Computed values

HSE06 gives a neutral Ta vacancy in Zr5TaSb2 [C2/c] (32-atom cell, from the pure elements) (remark: doubtful: it includes the strain energy of another functional's geometry) a formation energy of 2.98 eV.
HSE06+D3 gives rhodium(III) bromide [C2/m] a calculated band gap of 2.62 eV.
PBEsol+DMFT predicts that Ir$_{4}$Co [I4/m] has a largest lasting moment of a d shell in the paramagnet of 0.581 μB, a largest instantaneous moment of a d shell of 1.598 μB and a mass enhancement of the quasiparticles of 1.338.
r2SCAN+rVV10 predicts that Ga substituting for Ni in Ba3NiO4 [R-3c] (1 in 4) has a net spin moment of the cell of 5 μB and a largest spin moment on one atom of 1.307 μB.
MACE-MPA-0 (machine-learned potential) gives a neutral O-site vacancy (3-fold site) in Cs$_{4}$Sb$_{2}$O$_{5}$ [Cm] (44-atom host supercell, chemical potentials taken from the elemental phases) a formation energy of 3.48 eV.
HSE06 gives the (010) surface of Na4GaI5 [C2/m] (9.1 Å film) a calculated band gap of 3.79 eV.
r2SCAN+rVV10 gives P on the Ni site in wolframite-type nickel molybdate [P2/c] (1 out of 4) (remark: not the ground state; doubtful) a net spin moment of the cell of 5 μB and a largest spin moment on one atom of 1.592 μB.
sX-LDA gives the Al$_{2}$SbBi (110) surface [I$\bar{4}$2d] (4.4 Å thick film) a calculated band gap of 1.54 eV.
MS-PBEl predicts that Hf5AlSn2 [C2/c] has a density of states within about 0.4 eV of the Fermi level of 0.819 states/eV per atom.
LAK predicts that the AlBN$_{2}$ (100) surface [P$\bar{4}$m2] (4.2 Å thick film) has an ionization energy of 5.57 eV.
HISS gives Zn$_{2}$InMg [P$\bar{1}$] a density of states within about 0.4 eV of the Fermi level of 0.273 states/eV per atom.
TM predicts that the RuPt (10$\bar{1}$1) surface [R$\bar{3}$m] (9.3 Å thick film) has a work function of 5.27 eV.
r²SCAN predicts that Rh substituting for Mn in Heusler MnCo2Si [Fm-3m] (1 in 8) has a density of states within about 0.4 eV of the Fermi level of 0.373 states/eV per atom, a spin polarisation near the Fermi level of 50.77 %, a net spin moment of the cell of 38.08 μB and a largest spin moment on one atom of 3.171 μB.
HSE06 gives a neutral Al-site vacancy (next to 3 Ga, 2 Ge and 5 W) in W$_{3}$GaAl$_{3}$Ge$_{2}$ [C2] (calculated in a cell of 27 atoms) a density of states within about 0.4 eV of the Fermi level of 0.195 states/eV per atom.
rVV10 predicts that TaW$_{3}$S$_{3}$Se$_{5}$ [Pm] has a density of states within about 0.4 eV of the Fermi level of 0.329 states/eV per atom.
r²SCAN predicts that TiNbCo$_{2}$Cu [Pmc2$_{1}$] has a density of 7.969 g/cm³, a mean distance to the nearest neighbour of 2.436 Å, a lattice constant a of 2.931 Å, a lattice constant b of 6.751 Å, a lattice constant c of 6.787 Å and a mean distance from Ti to its 6 nearest neighbours of 2.469 Å.
PET-MAD-S 1.6 (machine-learned potential) gives Al$_{3}$Ga$_{2}$NP$_{4}$ [Imm2] a volume of 18.1 Å³ per atom.
HSE06 predicts that MoSiGe [P3$_{2}$12] has a calculated band gap of 0.52 eV.
HSE06 predicts that the MgZn$_{2}$Se$_{3}$ (100) surface [I$\bar{4}$m2] (10.1 Å thick film) has a calculated band gap of 3.01 eV.
r2SCAN-L predicts that L12 trinickel silicide has a density of states within about 0.4 eV of the Fermi level of 0.642 states/eV per atom.
r²SCAN predicts that IrNi5 [Amm2] has a magnetic moment of 0.75 μB per atom.
LDA gives the La$_{3}$Cu$_{2}$Sn$_{2}$ (100) surface [Immm] (4.4 Å thick film) a magnetic moment of 0.00 μB per atom.
HSE03 gives Ta4Mo3 [R-3m] a calculated band gap of 0.00 eV.
HSE12s predicts that Zr$_{2}$VCo$_{2}$Cu [C2/m] has an elastic Debye temperature of 417.0 K.